Simulation summary

Compound	Space group	Case	Method	Formation energy from the elements [eV atom⁻¹]	expt.
monoclinic AlTlLiF₅	No. 7	-	DFT-r2SCAN	-3.19	-
tetragonal Fe₂ScB₂	No. 139	-	DFT-r2SCAN	-0.48	-
hexagonal PbKP	No. 186	-	r2SCAN+rVV10	-0.40	-
orthorhombic TaTe₂	No. 51	spin-restricted	r2SCAN+rVV10	-0.40	-
tetragonal Tl₄RbF₅	No. 82	-	PBE0	-1.94	-
monoclinic CsAs	No. 14	-	r2SCAN+rVV10	-0.62	-
K2SiB6P	R-3m	-	r2SCAN+rVV10	-0.18	-
orthorhombic Ga₃CuU₂	No. 25	-	DFT-r2SCAN	-0.24	-
orthorhombic WHoC₂	No. 62	-	DFT-PBE	-0.31	-
NaTaWS4	Pmma	-	DFT-r2SCAN	-1.21	-
orthorhombic Sc₂CuKS₄	No. 63	-	DFT-r2SCAN	-1.76	-
SrCaTc2O6	Pmn21	-	DFT-r2SCAN	-2.42	-
cubic FeB	No. 221	-	DFT-PBE	-0.10	FeB (Pnma): formation enthalpy -71.13 kJ/mol (298 K)
rhombohedral AlCu₂Li₅	No. 166	-	DFT-PBE	-0.10	-
monoclinic BeCO₃·H₂O	No. 9	-	DFT-HSE06	-1.64	-
NaGaO2	I-42d	-	r2SCAN+rVV10	-2.08	-